First-principles data

Task: estimate the r2SCAN+SOC result for a La substitutional on Ti in rock salt titanium nitride [Fm-3m, #225] (1 in every 27 substituted).
Answer: near-Fermi-level density of states (DOS, window half-width ≈ 0.4 eV) 0.395 states/eV per atom

Task: estimate the r2SCAN+SOC result for Au5AgSb [P4/mmm].
Answer: near-Fermi-level density of states (DOS, window half-width ≈ 0.4 eV) 0.358 states/eV per atom

Q: What does GGA-PBEsol give for Ni6BSi2 [P31m]?
A: The near-Fermi-level density of states (DOS, window half-width ≈ 0.4 eV) is 0.489 states/eV per atom.

Q: What does GAM give for TiV3O8 [Immm, #71]?
A: The near-Fermi-level density of states (DOS, window half-width ≈ 0.4 eV) is 0.500 states/eV per atom, the electron spin polarization in an energy window around EF is 98.83 % and the largest on-site spin moment is 1.135 Bohr magnetons.

Task: estimate the r²SCAN result for Re substituting for Al (site 1 of 2) in D022 TaAl3 [I4/mmm] (1 in 27).
Answer: near-Fermi-level density of states (DOS, window half-width ≈ 0.4 eV) 0.295 states/eV per atom

Q: What does rMS-RPBEl give for Mn substituting for Co (site 1 of 3) in Co3NiCu4 [P3m1] (16.7% Mn)?
A: The near-Fermi-level density of states (DOS, window half-width ≈ 0.4 eV) is 0.734 states/eV per atom, the electron spin polarization in an energy window around EF is -46.25 %, the net μ_spin per cell is 13.16 Bohr magnetons and the largest on-site spin moment is 2.861 Bohr magnetons.

Task: estimate the r2SCAN+rVV10 result for Nb3Mo [Fm-3m, #225].
Answer: near-Fermi-level density of states (DOS, window half-width ≈ 0.4 eV) 1.062 states/eV per atom

Task: estimate the SOGGA result for a neutral Pd vacancy (next to 8 Au and 4 Bi) in Pd3Au4Bi [I4/mmm, #139] (supercell size: 32 atoms).
Answer: near-Fermi-level density of states (DOS, window half-width ≈ 0.4 eV) 0.507 states/eV per atom

Task: estimate the HSE result for a Ge substitutional on In (next to 2 N) in In4N3As [Pmm2, #25] (1 in every 16 substituted).
Answer: near-Fermi-level density of states (DOS, window half-width ≈ 0.4 eV) 0.065 states/eV per atom

Q: What does r²SCAN give for CaMn4Al8 [I4/mmm, #139] (remark: not the ground state; doubtful)?
A: The near-Fermi-level density of states (DOS, window half-width ≈ 0.4 eV) is 0.650 states/eV per atom.

Task: estimate the GGA-PBEsol result for Ru2Ni3PtAl6 [P4/mmm, #123].
Answer: near-Fermi-level density of states (DOS, window half-width ≈ 0.4 eV) 0.395 states/eV per atom

Task: estimate the vdW-DF-C09 result for Ta3Nb3Pt2 [R32].
Answer: near-Fermi-level density of states (DOS, window half-width ≈ 0.4 eV) 1.034 states/eV per atom

Task: estimate the LDA result for Au4Cu [I4/mmm] (remark: doubtful: the k-mesh, or the interpolation on it, may be too coarse).
Answer: near-Fermi-level density of states (DOS, window half-width ≈ 0.4 eV) 0.238 states/eV per atom

Task: estimate the HSE result for CsCl-type CaPd [Pm-3m, #221].
Answer: near-Fermi-level density of states (DOS, window half-width ≈ 0.4 eV) 0.327 states/eV per atom

Task: estimate the GGA-PBEsol result for NaCu4S4 [P-3m1, #164].
Answer: near-Fermi-level density of states (DOS, window half-width ≈ 0.4 eV) 0.264 states/eV per atom

Q: What does SOGGA give for a neutral Fe-on-Ir antisite in FeIr4Co3 [I4/mmm] (32-atom cell)?
A: The near-Fermi-level density of states (DOS, window half-width ≈ 0.4 eV) is 1.395 states/eV per atom, the electron spin polarization in an energy window around EF is -5.00 % and the largest on-site spin moment is 2.636 Bohr magnetons.

Q: What does r2SCAN+SOC give for a neutral Nb vacancy (next to 1 Cu and 13 Nb) in Nb3Cu [P4/nmm, #129] (supercell size: 32 atoms)?
A: The near-Fermi-level density of states (DOS, window half-width ≈ 0.4 eV) is 0.856 states/eV per atom.

Q: What does vdW-DF3-opt2 give for Nb8As3P5 [Pmm2, #25]?
A: The near-Fermi-level density of states (DOS, window half-width ≈ 0.4 eV) is 0.295 states/eV per atom.

Task: estimate the GGA-PBEsol result for Hf11ZrFe2Ni2 [Amm2, #38].
Answer: near-Fermi-level density of states (DOS, window half-width ≈ 0.4 eV) 1.024 states/eV per atom and ΔE_mix vs. I4/mmm Hf6FeNi and I4/mmm Zr6FeNi -3.82 meV/atom

Task: estimate the GGA-PBEsol result for an O substitutional on N (site 1 of 5) in Ga3Al3N5P [Cm, #8] (1 in every 15 substituted).
Answer: near-Fermi-level density of states (DOS, window half-width ≈ 0.4 eV) 0.065 states/eV per atom

Q: What does r2SCAN+rVV10 give for a neutral vanadium-on-Ru antisite defect in VRu4Ge3 [I4/mmm, #139] (supercell size: 32 atoms)?
A: The near-Fermi-level density of states (DOS, window half-width ≈ 0.4 eV) is 0.368 states/eV per atom, the electron spin polarization in an energy window around EF is 32.83 %, the net μ_spin per cell is 0.920 Bohr magnetons and the largest on-site spin moment is 0.748 Bohr magnetons.

Task: estimate the HSE12s result for a neutral Cu vacancy in ScCu4ZnAl2 [P4/mmm, #123] (supercell size: 32 atoms).
Answer: near-Fermi-level density of states (DOS, window half-width ≈ 0.4 eV) 0.272 states/eV per atom

Task: estimate the HSE result for a Hg substitutional on Al in MgZnGaAl2 [I4mm, #107] (1 in every 10 substituted).
Answer: near-Fermi-level density of states (DOS, window half-width ≈ 0.4 eV) 0.208 states/eV per atom

Q: What does GGA-PBEsol give for a Pd substitutional on Au in AuAg2Sn [I-4m2, #119] (1 in every 8 substituted)?
A: The near-Fermi-level density of states (DOS, window half-width ≈ 0.4 eV) is 0.236 states/eV per atom.

Q: What does HSE give for HfZrTiNi4As4 [Pm, #6] (remark: doubtful: the average over energy may be far from the value at the Fermi level itself, and can even change the other way)?
A: The near-Fermi-level density of states (DOS, window half-width ≈ 0.4 eV) is 0.190 states/eV per atom.

Task: estimate the r²SCAN result for a neutral Ba vacancy in Ba2RhIr3Sn4 [P-4m2, #115] (supercell size: 30 atoms).
Answer: near-Fermi-level density of states (DOS, window half-width ≈ 0.4 eV) 0.565 states/eV per atom

Task: estimate the r²SCAN result for a Co substitutional on Al (next to 8 Al and 4 Mn) in Mn5Al8 [R3m, #160] (1 in every 16 substituted) (remark: doubtful: the cell isn't fully relaxed).
Answer: near-Fermi-level density of states (DOS, window half-width ≈ 0.4 eV) 0.489 states/eV per atom, electron spin polarization in an energy window around EF -29.09 %, net μ_spin per cell 29.85 Bohr magnetons and largest on-site spin moment 3.456 Bohr magnetons

Task: estimate the OFR2 result for Hf substituting for Zr (4-fold site) in Zr3Ge2 [P4/mbm] (1 in 18).
Answer: near-Fermi-level density of states (DOS, window half-width ≈ 0.4 eV) 0.715 states/eV per atom

Q: What does GFN1-xTB (tight binding) give for a neutral N vacancy (site 2 of 3) in B6N3P2As [P3m1, #156] (supercell size: 48 atoms)?
A: The near-Fermi-level density of states (DOS, window half-width ≈ 0.4 eV) is 0.059 states/eV per atom.

Task: estimate the r²SCAN result for a Cu substitutional on Ag in MgTiAuAg [F-43m, #216] (1 in every 8 substituted).
Answer: near-Fermi-level density of states (DOS, window half-width ≈ 0.4 eV) 0.570 states/eV per atom

Q: What does r²SCAN give for SrTaIr2Al [I-4m2, #119]?
A: The near-Fermi-level density of states (DOS, window half-width ≈ 0.4 eV) is 0.687 states/eV per atom.

Q: What does r²SCAN give for a neutral H interstitial in Mn2FePdNi8 [Amm2] (24-atom cell)?
A: The near-Fermi-level density of states (DOS, window half-width ≈ 0.4 eV) is 0.502 states/eV per atom, the electron spin polarization in an energy window around EF is -39.56 %, the net μ_spin per cell is 32.83 Bohr magnetons and the largest on-site spin moment is 3.761 Bohr magnetons.